CsRb3As4H4 (#1)
functional: HSE06
mean distance from Rb to its 3 nearest neighbours: 2.986 Å